Calculated properties

Within r²SCAN on r²SCAN+rVV10 geometries, a Si atom (bonded to 3 H and N) of intact adsorbed SiH3(NiPr2) on pristine ruthenium (0001) substrate (at a coverage of 0.99/nm²) (remark: at best metastable, as a reacted form is lower; the hole is probably overscreened in this small cell; a charge-transfer final state, so the main line may lie higher) is found to have a Bader charge of Si (with the core hole, counting its charge) of 2.04 e and an adsorbate's gain of Bader electrons with the core hole (which overstates the charge transfer) of 0.43.

The complex formed by substitutional arsenic on the silicon site and substitutional germanium on the silicon site (As(Si)–Ge(Si)) in alpha-quartz SiO2 (space group P3_221) (q = -1) was studied in r2SCAN, where its Bader charge of Si (one atom 3.4 Å from the defect's centre) equals 3.23 e, its Bader charge of Si (one atom 3.5 Å from the defect's centre) equals 3.25 e, its Bader charge of Si (one atom 3.7 Å from the defect's centre) equals 3.23 e, its Bader charge of Si (one atom 4.0 Å from the defect's centre) equals 3.25 e, its Bader charge of Si (mean over 2 atoms 4.3 Å from the defect's centre) equals 3.25 e and its Bader charge of O (mean over 2 atoms 4.5 Å from the defect's centre) equals -1.63 e.